Calculated properties

## a free-standing (11-20) film of 10 cation layers cut from wurtzite (P63mc) GaN, with 3 H2O taken up on each face per 29 Å² cell
r²SCAN+rVV10 results
remark: not checked against measurements
cation layer 1–2 spacing change vs. bulk (layer 1 at surface, avg. of both sides): 53.5 %
cation layer 2–3 spacing change vs. bulk (layer 1 at surface, avg. of both sides): 1.6 %
cation layer 3–4 spacing change vs. bulk (layer 1 at surface, avg. of both sides): -1.0 %
cation layer 4–5 spacing change vs. bulk (layer 1 at surface, avg. of both sides): 0.3 %
cation layer 5–6 spacing change vs. bulk (layer 1 at surface, avg. of both sides): -0.5 %